First-principles data

We ran r²SCAN + SOC + Boltzmann transport with a constant relaxation time on ScRe2O6 (space group P21/c) (r2SCAN structure, axes b < c < a) (remark: the same calculation in r2SCAN missed its lab check on Hall coefficients for a constant mean free path; so anisotropic that a polycrystal's value can lie far from the mean) and found that its orientation-averaged normal Hall coefficient at 295 K (low field, negative for n-type conduction) is -7.35 ×10⁻¹⁰ m³/C.
We ran HSE06 + Boltzmann transport with a constant mean free path on orthorhombic Li2BaSi (space group No. 59) (geometry optimized at the r²SCAN level, axis convention a < c < b) (remark: the same calculation in r2SCAN missed its lab check; its Fermi surface is small, so slight doping could change this greatly; the mean Hall coefficient's sign depends on the scattering that is assumed; so anisotropic that a polycrystal's value can lie far from the mean) and found that its ordinary low-field Hall coefficient RH for B ∥ a at 295 K (negative for electrons) is -207 ×10⁻¹⁰ m³/C, its ordinary Hall effect (OHE) coefficient in a weak b-axis magnetic field at 295 K (negative for electrons) is -307 ×10⁻¹⁰ m³/C, its ordinary Hall coefficient R0 in the low-field limit (T = 295 K, H ∥ c, negative for electrons) is 667 ×10⁻¹⁰ m³/C and its orientation-averaged normal Hall coefficient at 295 K (low field, negative for n-type conduction) is 50.9 ×10⁻¹⁰ m³/C.